First-principles data

Formula; Symmetry; System; Functional; Remark; Result
HfO2; Pca21; Sc on Hf's site next to Si on Hf's site, charge -1, C1 symmetry, atom: the defect's Si, with 4 O as neighbours; r²SCAN; the structure may be metastable in r2SCAN; "single-atom (Einstein) wavenumber (stiffest axis, with all other atoms held) 597 cm-1; single-atom (Einstein) wavenumber (middle axis, with all other atoms held) 544 cm-1; single-atom (Einstein) wavenumber (softest axis, with all other atoms held) 488 cm-1"
3C-SiC; -; V_Si-P_Si, 3C polytype, charge 0, Cs symmetry, atom: the defect's P, with 4 C as neighbours; HSE06 at r2SCAN's lattice; the ground state's spin is unsure; single-atom (Einstein) wavenumber (stiffest axis, with all other atoms held) 532 cm-1